Computed values

compound	space group	theory	bulk modulus K [GPa]
Sn10HgAs30	#166	r²SCAN+rVV10	29
PdZnSe2	#131	r2SCAN meta-GGA	76
Pb2CaO2Br2	#12	r²SCAN+rVV10	30
CuNO3	#167	r²SCAN+U+rVV10	73
NbSn2O4	#84	r2SCAN meta-GGA	69
NiHfB2O6	#13	r²SCAN+U	174
InMn2N	#139	r2SCAN meta-GGA	84
PtNi2	#63	r2SCAN meta-GGA	229